First-principles data

## orthorhombic F1 O11 V6 (Amm2)
r2SCAN results
formation energy: -2.71 eV per atom

## Zr3O3N2 (C2/c), (10-1) surface
r2SCAN results
remark: may be polar
surface energy: 1.70 J/m²

## monoclinic Ga1 Lu4 Te3 (P2/c)
r2SCAN results
formation energy: -1.22 eV per atom

## tetragonal Hf6 Pd7 Zr8 (I4/mmm)
PBEsol results
volume: 19.1 Å³ per atom

## monoclinic N3 O2 Zr8 (221) (C2/m)
r2SCAN results
surface energy: 1.68 J/m²

## monoclinic Hf2 N10 Na1 Sr3 Ta3 (C2)
r2SCAN results
density: 8.36 g/cm³
energy above competing phases: 43 meV/atom
cohesive energy: 6.18 eV/atom

## orthorhombic Mn1 O8 Sr4 Ti1 (Cmmm)
r²SCAN+U results
bulk modulus: 139 GPa

## orthorhombic Ni8 P1 (151) (Cmmm)
LDA results
surface energy: 2.25 J/m²

## rhombohedral Au3 C4 Pt1 Ta2 Ti4 (R-3m)
r2SCAN results
shear modulus: 84 GPa
Young's modulus: 221 GPa

## orthorhombic Au2 Ca5 Pb4 (Pbam)
r2SCAN results
volume: 27.3 Å³ per atom

## MgAlSbTe (Pmn21)
r²SCAN+rVV10 results
remark: or more
hole mass in the heaviest direction: 50 mₑ

## cubic Ba1 Pb1 Se2 (Fd-3m)
r2SCAN results
formation energy: -1.51 eV per atom